DFT results

Within r²SCAN, Rb2Zr(IO3)6 [R-3] is found to have a per-axis rms displacement of Rb atoms from equilibrium at 298 K of 0.138 Å, a per-axis rms displacement of Zr atoms from equilibrium at 298 K of 0.096 Å, a per-axis rms displacement of I atoms from equilibrium at 298 K of 0.102 Å and a per-axis rms displacement of O atoms from equilibrium at 298 K of 0.136 Å.
Electrons in BaSr2MgSi2O8 [P-3m1] was studied in r2SCAN with spin–orbit coupling, where its maximum power factor divided by relaxation time at room temperature equals 2.7 ×10¹⁰ W/(m K² s), its maximum power factor divided by relaxation time at 600 K equals 8.9 ×10¹⁰ W/(m K² s) and its maximum power factor divided by relaxation time at 900 K equals 24 ×10¹⁰ W/(m K² s).
Within r²SCAN, Ti2ZrO6 [P1, triclinic] (remark: signs depend on the cell's orientation) is found to have an ionic contribution to the Pockels coefficient r63 of 2.77 pm/V, an ionic contribution to the Pockels coefficient r41 of 2.72 pm/V, an ionic contribution to the Pockels coefficient r11 of -1.33 pm/V, an ionic contribution to the Pockels coefficient r21 of -1.24 pm/V, an ionic contribution to the Pockels coefficient r31 of -1.05 pm/V and an ionic contribution to the Pockels coefficient r33 of -0.93 pm/V.
Within r²SCAN, PbAg2GeS4 [Ama2, orthorhombic] is found to have a NLO coefficient d_powder of 19.1 pm/V, a maximum SHG coefficient d for parallel pump and harmonic polarizations of 31.0 pm/V and a Miller's delta of 0.063 pm/V.